DFT results

r2SCAN+rVV10 predicts that C7H9N2O4P (#2) has an electron effective mass m_n* (density of states) of 5.4 m_0, an effective density of states at the conduction band edge at 300 K of 3.2e+20 cm^-3, an energy separation between the two lowest conduction bands of 0.11 eV, an effective mass of holes of 6.2 m_0, a hole density-of-states effective mass of 6.3 m_0 and an effective valence band density of states (300 K) of 3.9e+20 cm^-3.

r²SCAN gives CaCl4F4Pb3 (#99) an electron effective mass m_n* (density of states) of 0.53 m_0, an effective density of states at the conduction band edge at 300 K of 9.6e+18 cm^-3, an energy separation between the two lowest conduction bands of 0.70 eV, an effective mass of holes of 1.3 m_0, a hole density-of-states effective mass of 4.3 m_0 and an effective valence band density of states (300 K) of 2.2e+20 cm^-3.

r2SCAN+rVV10 predicts that C12H14N4S2 (#2) has an electron effective mass m_n* (density of states) of 6.7 m_0, an effective density of states at the conduction band edge at 300 K of 4.3e+20 cm^-3, an energy separation between the two lowest conduction bands of 0.17 eV, an effective mass of holes of 2.2 m_0, a hole density-of-states effective mass of 4.6 m_0 and an effective valence band density of states (300 K) of 2.5e+20 cm^-3.

r2SCAN+rVV10 gives C20H28N2O10 (#2) an electron effective mass m_n* (density of states) of 8.0 m_0, an effective density of states at the conduction band edge at 300 K of 5.7e+20 cm^-3, an energy separation between the two lowest conduction bands of 0.02 eV, an effective mass of holes of 14 m_0, a hole density-of-states effective mass of 8.8 m_0 and an effective valence band density of states (300 K) of 6.6e+20 cm^-3.

r2SCAN+rVV10 predicts that Se5Sr6Te (#12) has an electron effective mass m_n* (density of states) of 0.97 m_0, an effective density of states at the conduction band edge at 300 K of 2.4e+19 cm^-3, an energy separation between the two lowest conduction bands of 0.60 eV, an effective mass of holes of 0.82 m_0, a hole density-of-states effective mass of 1.2 m_0 and an effective valence band density of states (300 K) of 3.5e+19 cm^-3.

r2SCAN+rVV10 gives Ag2GeTe3 (#36) an electron effective mass m_n* (density of states) of 0.096 m_0, an effective density of states at the conduction band edge at 300 K of 7.5e+17 cm^-3, an energy separation between the two lowest conduction bands of 0.49 eV, an effective mass of holes of 0.62 m_0, a hole density-of-states effective mass of 1.1 m_0 and an effective valence band density of states (300 K) of 2.7e+19 cm^-3.

r2SCAN+rVV10 gives C9H12ClN3O4 (P-1) an electron effective mass m_n* (density of states) of 6.1 m_0, an effective density of states at the conduction band edge at 300 K of 3.7e+20 cm^-3, an energy separation between the two lowest conduction bands of 0.09 eV, an effective mass of holes of 7.9 m_0, a hole density-of-states effective mass of 9.9 m_0 and an effective valence band density of states (300 K) of 7.9e+20 cm^-3.

r²SCAN gives CaO6Rb2Se2 (#166) an electron effective mass m_n* (density of states) of 7.7 m_0, an effective density of states at the conduction band edge at 300 K of 5.4e+20 cm^-3, an energy separation between the two lowest conduction bands of 0.26 eV, an effective mass of holes of 5.2 m_0, a hole density-of-states effective mass of 14 m_0 and an effective valence band density of states (300 K) of 1.3e+21 cm^-3.

r2SCAN+rVV10 predicts that C13H12MnN8 (#2) has an electron effective mass m_n* (density of states) of 9.1 m_0, an effective density of states at the conduction band edge at 300 K of 6.8e+20 cm^-3, an energy separation to the next conduction band of the same spin of 0.05 eV, a hole density-of-states effective mass of 14 m_0, an effective valence band density of states (300 K) of 1.3e+21 cm^-3 and an energy offset ΔE to the next same-spin valence band of 0.25 eV.

r²SCAN gives CaO8Rb3V2 (#12) an electron effective mass m_n* (density of states) of 10 m_0, an effective density of states at the conduction band edge at 300 K of 8.3e+20 cm^-3, an energy separation to the next conduction band of the same spin of 2.83 eV, an effective mass of holes of 7.1 m_0, a hole density-of-states effective mass of 9.1 m_0 and an effective valence band density of states (300 K) of 6.9e+20 cm^-3.

r²SCAN gives CdCs4MgPb2 (#12) an electron effective mass m_n* (density of states) of 0.56 m_0, an effective density of states at the conduction band edge at 300 K of 1e+19 cm^-3, an energy separation between the two lowest conduction bands of 0.03 eV, an effective mass of holes of 1.8 m_0, a hole density-of-states effective mass of 2.5 m_0 and an effective valence band density of states (300 K) of 9.9e+19 cm^-3.

r2SCAN+rVV10 predicts that Br12NiSc7 (#148) has an electron effective mass m_n* (density of states) of 3.8 m_0, an effective density of states at the conduction band edge at 300 K of 1.9e+20 cm^-3, an energy separation to the next conduction band of the same spin of 0.02 eV, an energy of the opposite-spin conduction band minimum above the CBM of 0.01 eV, an effective mass of holes of 6.2 m_0 and a hole density-of-states effective mass of 3.0 m_0.

r²SCAN gives O4SnTi (#8) an electron effective mass m_n* (density of states) of 1.4 m_0, an effective density of states at the conduction band edge at 300 K of 4.3e+19 cm^-3, an energy separation between the two lowest conduction bands of 0.47 eV, an effective mass of holes of 1.7 m_0, a hole density-of-states effective mass of 1.7 m_0 and an effective valence band density of states (300 K) of 5.5e+19 cm^-3.

r²SCAN gives Sr2TbInS5 (Cmc21) an electron effective mass m_n* (density of states) of 0.46 m_0, an effective density of states at the conduction band edge at 300 K of 7.7e+18 cm^-3, an energy separation between the two lowest conduction bands of 0.24 eV, an effective mass of holes of 1.6 m_0, a hole density-of-states effective mass of 1.6 m_0 and an effective valence band density of states (300 K) of 4.9e+19 cm^-3.

r²SCAN gives Sr3P3O10Cl (Pnma) an electron effective mass m_n* (density of states) of 0.48 m_0, an effective density of states at the conduction band edge at 300 K of 8.3e+18 cm^-3, an energy separation between the two lowest conduction bands of 1.07 eV, an effective mass of holes of 8.3 m_0, a hole density-of-states effective mass of 6.5 m_0 and an effective valence band density of states (300 K) of 4.2e+20 cm^-3.

r²SCAN predicts that tetragonal BaMoO4 has an electron effective mass m_n* (density of states) of 4.6 m_0, an effective density of states at the conduction band edge at 300 K of 2.5e+20 cm^-3, an energy separation between the two lowest conduction bands of 0.00 eV, an effective mass of holes of 4.5 m_0, a hole density-of-states effective mass of 9.3 m_0 and an effective valence band density of states (300 K) of 7.1e+20 cm^-3.

r2SCAN+rVV10 predicts that cubic Br3CdCs has an electron effective mass m_n* (density of states) of 0.19 m_0, an effective density of states at the conduction band edge at 300 K of 2.1e+18 cm^-3, an energy separation between the two lowest conduction bands of 4.14 eV, an effective mass of holes of 1.2 m_0, a hole density-of-states effective mass of 6.3 m_0 and an effective valence band density of states (300 K) of 4e+20 cm^-3.

r2SCAN+U predicts that AlGeMnO5 (#58) has an electron effective mass m_n* (density of states) of 7.8 m_0, an effective density of states at the conduction band edge at 300 K of 5.5e+20 cm^-3, an energy separation to the next conduction band of the same spin of 0.00 eV, an effective mass of holes of 2.9 m_0, a hole density-of-states effective mass of 3.4 m_0 and an effective valence band density of states (300 K) of 1.6e+20 cm^-3.

r2SCAN+U predicts that CrO8Rb3V2 (#164) has an electron effective mass m_n* (density of states) of 5.2 m_0, an effective density of states at the conduction band edge at 300 K of 3e+20 cm^-3, an energy separation to the next conduction band of the same spin of 0.00 eV, an effective mass of holes of 4.1 m_0, a hole density-of-states effective mass of 8.6 m_0 and an effective valence band density of states (300 K) of 6.4e+20 cm^-3.

r²SCAN gives β-MoO3 (#14) an electron effective mass m_n* (density of states) of 2.1 m_0, an effective density of states at the conduction band edge at 300 K of 7.5e+19 cm^-3, an energy separation between the two lowest conduction bands of 0.00 eV, an effective mass of holes of 2.7 m_0, a hole density-of-states effective mass of 5.8 m_0 and an effective valence band density of states (300 K) of 3.5e+20 cm^-3.

r2SCAN+rVV10 gives InNaP2S6 (#43) an electron effective mass m_n* (density of states) of 1.7 m_0, an effective density of states at the conduction band edge at 300 K of 5.7e+19 cm^-3, an energy separation between the two lowest conduction bands of 0.33 eV, an effective mass of holes of 5.0 m_0, a hole density-of-states effective mass of 7.7 m_0 and an effective valence band density of states (300 K) of 5.3e+20 cm^-3.

r²SCAN predicts that MgSe2 (#58) has an electron effective mass m_n* (density of states) of 0.85 m_0, an effective density of states at the conduction band edge at 300 K of 2e+19 cm^-3, an energy separation between the two lowest conduction bands of 0.31 eV, an effective mass of holes of 0.79 m_0, a hole density-of-states effective mass of 1.9 m_0 and an effective valence band density of states (300 K) of 6.5e+19 cm^-3.

r²SCAN predicts that Cu4K2S9Y4 (#12) has an electron effective mass m_n* (density of states) of 1.3 m_0, an effective density of states at the conduction band edge at 300 K of 3.5e+19 cm^-3, an energy separation between the two lowest conduction bands of 0.70 eV, an effective mass of holes of 1.2 m_0, a hole density-of-states effective mass of 1.4 m_0 and an effective valence band density of states (300 K) of 4e+19 cm^-3.

r2SCAN+rVV10 predicts that Cl4InKNa2 (#10) has an electron effective mass m_n* (density of states) of 1.0 m_0, an effective density of states at the conduction band edge at 300 K of 2.5e+19 cm^-3, an energy separation between the two lowest conduction bands of 1.03 eV, an effective mass of holes of 1.9 m_0, a hole density-of-states effective mass of 4.8 m_0 and an effective valence band density of states (300 K) of 2.6e+20 cm^-3.

r2SCAN+rVV10 gives CsNdS4 (#125) an electron effective mass m_n* (density of states) of 2.0 m_0, an effective density of states at the conduction band edge at 300 K of 7.1e+19 cm^-3, an energy separation between the two lowest conduction bands of 0.44 eV, an effective mass of holes of 0.51 m_0, a hole density-of-states effective mass of 1.2 m_0 and an effective valence band density of states (300 K) of 3.4e+19 cm^-3.

r2SCAN+rVV10 gives Ba2Ca2BiSbSe (I4mm) an electron effective mass m_n* (density of states) of 0.35 m_0, an effective density of states at the conduction band edge at 300 K of 5.2e+18 cm^-3, an energy separation between the two lowest conduction bands of 0.67 eV, an effective mass of holes of 0.54 m_0, a hole density-of-states effective mass of 1.5 m_0 and an effective valence band density of states (300 K) of 4.6e+19 cm^-3.

r2SCAN+rVV10 predicts that CeK2Na2S4 (#12) has an electron effective mass m_n* (density of states) of 35 m_0, an effective density of states at the conduction band edge at 300 K of 5.1e+21 cm^-3, an energy separation between the two lowest conduction bands of 0.01 eV, an effective mass of holes of 3.5 m_0, a hole density-of-states effective mass of 4.9 m_0 and an effective valence band density of states (300 K) of 2.7e+20 cm^-3.

r²SCAN gives Ge4K4Li2O13Ti (#104) an electron effective mass m_n* (density of states) of 0.72 m_0, an effective density of states at the conduction band edge at 300 K of 1.5e+19 cm^-3, an energy separation between the two lowest conduction bands of 0.12 eV, an effective mass of holes of 10 m_0, a hole density-of-states effective mass of 15 m_0 and an effective valence band density of states (300 K) of 1.5e+21 cm^-3.

r²SCAN predicts that Ca3Y2Si3O12 (Ia-3d) has an electron effective mass m_n* (density of states) of 0.68 m_0, an effective density of states at the conduction band edge at 300 K of 1.4e+19 cm^-3, an energy separation between the two lowest conduction bands of 0.92 eV, an effective mass of holes of 3.8 m_0, a hole density-of-states effective mass of 4.2 m_0 and an effective valence band density of states (300 K) of 2.2e+20 cm^-3.

r2SCAN+rVV10 predicts that Cl6NaSrY (#163) has an electron effective mass m_n* (density of states) of 4.7 m_0, an effective density of states at the conduction band edge at 300 K of 2.6e+20 cm^-3, an energy separation between the two lowest conduction bands of 0.00 eV, an effective mass of holes of 2.6 m_0, a hole density-of-states effective mass of 3.1 m_0 and an effective valence band density of states (300 K) of 1.4e+20 cm^-3.

r2SCAN+rVV10 gives GaRb3S3 (#12) an electron effective mass m_n* (density of states) of 0.34 m_0, an effective density of states at the conduction band edge at 300 K of 5e+18 cm^-3, an energy separation between the two lowest conduction bands of 0.88 eV, an effective mass of holes of 6.7 m_0, a hole density-of-states effective mass of 5.9 m_0 and an effective valence band density of states (300 K) of 3.6e+20 cm^-3.

r²SCAN predicts that B2K2O6Pu (#166) has an electron effective mass m_n* (density of states) of 2.8 m_0, an effective density of states at the conduction band edge at 300 K of 1.2e+20 cm^-3, an energy separation to the next conduction band of the same spin of 0.37 eV, an energy of the opposite-spin conduction band minimum above the CBM of 1.00 eV, an effective mass of holes of 2.3 m_0 and a hole density-of-states effective mass of 3.0 m_0.